{"compound": "Ta5Ru intermetallic", "space_group": "Cmmm", "system": "+4.5% strain along [100], no Poisson relaxation", "method": "HSE06", "average DOS within approximately ±0.2 eV of the Fermi level [states/eV per atom]": 0.663, "strain energy [meV per atom]": 30.13, "uniaxial tensile stress (negative in compression) [GPa]": 12.63}